Calculated properties

We ran rev-vdW-DF2 on the band of the bend of CH bonded to two C and Hf (mixed with the bend of OH bonded to two Al; the 6th highest in wavenumber of 8 such; one mode per cell) at the reacting site after the step O-H* + Hf(MeCp)2Me(OMe) → O-Hf(MeCp)2(OMe)* + CH4 on hydroxylated α-Al₂O₃(0001) surface with 15.3 bridging OH groups per nm² (1.4 nm² surface cell) (remark: not checked against measurements; the product may have lower forms) and found that its IR band intensity per simulation cell (electric field along the surface normal) is 3.0 km/mol.
When V_O–2Cl complex near the interface of a-Al₂O₃ on a-InGaZnO₄ (0.6 Å from interface 1 on the amorphous Al₂O₃ side) is calculated with HSE06 (remark: one site in one model), the integrated spin density in charge state +1 is 1 Bohr magnetons and the largest atomic Hirshfeld spin population, on O, charge state +1 is 0.55 Bohr magnetons.
When Ti on In's site with added H near the interface of amorphous HfO2 on amorphous In3GaZn2O8 (3.1 Å into the amorphous In3GaZn2O8 from interface 1) is calculated with HISS (remark: one site in one model; not checked against measurements), the passivation reaction energy at the midgap Fermi level of amorphous In₃GaZn₂O₈, chemical potential set by H₂ molecules (negative if exothermic) is -1.53 eV.
We ran r2SCAN on orthorhombic LiCa₂Si₃ (Pnnm) (r2SCAN-relaxed structure, c < a < b) and found that its Sharvin conductance per unit area through the (001) plane is 0.298 ×10¹⁵ S/m², its Sharvin conductance per unit area through the (100) plane is 0.133 ×10¹⁵ S/m², its Sharvin conductance per unit area through the (010) plane is 0.0395 ×10¹⁵ S/m², its Sharvin conductance per unit area through the (110) plane is 0.100 ×10¹⁵ S/m², its Sharvin conductance per unit area through the (101) plane is 0.279 ×10¹⁵ S/m² and its Sharvin conductance per unit area through the (011) plane is 0.278 ×10¹⁵ S/m².
When Ru(0001) with adsorbed COOH is calculated with rev-vdW-DF2, the closest O(ads)–Ru(surf) contact is 2.14 Å, the closest C(ads)–Ru(surf) contact is 2.04 Å, the r_max(O–C), adsorbate-internal bonds is 1.34 Å and the r(O–H) within the adsorbate is 0.98 Å.
When the reaction O-H* + HfI4 → O-HfI3* + HI at a full inhibitor layer of trimethoxy(propyl)silane (bound by Si(nPr)(OMe)3 + H* → SiC5H13O2* + CH4O; 2.5 per nm²) on non-crystalline HfO₂ with 6.7 surface OH groups per square nanometer (1.19 nm² slab cell, gas phase at 10 Pa) is calculated with transition-state theory on rev-vdW-DF2//r²SCAN+rVV10 (remark: not checked against measurements; one patch of a glass that a learned potential made; the separated products may be too high; with estimated vibrations), the Ea for desorption of the gaseous product (Arrhenius, 250 °C) is 0.36 eV and the log10 k_des (k_des in s⁻¹) for the gaseous product at 250 °C is 12.0.
When vacancy-mediated lanthanum diffusion in orthorhombic titanium disilicide (Fddd) (substitutional on the Si site, paired with V_Si, lattice parameters a < b < c) is calculated with PBEsol on r²SCAN geometries (remark: the same calculation in r2SCAN missed its lab check; may not be converged with the cell's size), the Q at fixed vacancy concentration is 0.26 eV.
We ran B3LYP-D4/C-PCM on the intermediate in the aqueous cleavage of the Zr-N bond of ZrF3-NHZr(OH)3 (a cluster model of the oxidised surface of a nitride of Zr) by F⁻ (3 further explicit waters, etchant at 1 mol/L, a path on which the metal first binds the new group; at this point: with the bond whole and a new group other than water on the metal) and found that its d(Zr–N) for the bond to the leaving group is 2.297 Å, its new Zr–O bond length is 2.086 Å and its bond angle between the newly attached and departing groups is 89 °.